* La5Ir2AgIn2 (space group P4/mbm): r2SCAN meta-GGA mean Bader basin volume (La) 24.6 Å³, mean Bader basin volume (Ir) 28.7 Å³, mean Bader basin volume (Ag) 32.4 Å³, mean Bader basin volume (In) 37.6 Å³
* Ti5Ge3C (space group P6_3/mcm): r2SCAN meta-GGA mean Bader basin volume (Ti) 10.3 Å³, mean Bader basin volume (Ge) 22.0 Å³, mean Bader basin volume (C) 12.2 Å³
* Ti2CTe2 (space group P-3m1): r2SCAN+rVV10 mean Bader basin volume (Ti) 9.4 Å³, mean Bader basin volume (C) 14.7 Å³, mean Bader basin volume (Te) 30.5 Å³
* Ba2TiS4 (space group I4/mmm): r2SCAN+rVV10 mean Bader basin volume (Ba) 26.3 Å³, mean Bader basin volume (Ti) 8.7 Å³, mean Bader basin volume (S) 28.8 Å³
* C14H20MnN2O14 (space group P-1): r2SCAN+U+rVV10 mean Bader basin volume (N) 7.0 Å³, mean Bader basin volume (H) 3.3 Å³, mean Bader basin volume (Mn) 10.3 Å³, mean Bader basin volume (C) 9.4 Å³, mean Bader basin volume (O) 17.0 Å³
* Ce2Ru2Pb (space group Cmmm): r2SCAN meta-GGA mean Bader basin volume (Ce) 19.9 Å³, mean Bader basin volume (Ru) 20.3 Å³, mean Bader basin volume (Pb) 32.0 Å³
* C3H3IO2 (space group Cmce): r2SCAN+rVV10 mean Bader basin volume (C) 9.5 Å³, mean Bader basin volume (H) 4.1 Å³, mean Bader basin volume (O) 17.2 Å³, mean Bader basin volume (I) 42.3 Å³
* BaAg5Se4 (space group Immm): r2SCAN+rVV10 mean Bader basin volume (Ag) 21.8 Å³, mean Bader basin volume (Ba) 24.9 Å³, mean Bader basin volume (Se) 27.1 Å³
* TiCl3 (space group C2/m): r2SCAN+U+rVV10 mean Bader basin volume (Ti) 9.5 Å³, mean Bader basin volume (Cl) 29.1 Å³
* Ba2TiVO6 (space group I4/mmm): r2SCAN+U mean Bader basin volume (Ba) 20.0 Å³, mean Bader basin volume (Ti) 7.0 Å³, mean Bader basin volume (V) 7.1 Å³, mean Bader basin volume (O) 12.0 Å³
* Zr2Ir3Si4 (space group Cmce): r2SCAN meta-GGA mean Bader basin volume (Zr) 13.5 Å³, mean Bader basin volume (Ir) 21.1 Å³, mean Bader basin volume (Si) 11.6 Å³
* Ba4LaRu3O12 (space group Cm): r2SCAN meta-GGA mean Bader basin volume (Ba) 23.6 Å³, mean Bader basin volume (La) 17.5 Å³, mean Bader basin volume (Ru) 10.1 Å³, mean Bader basin volume (O) 13.5 Å³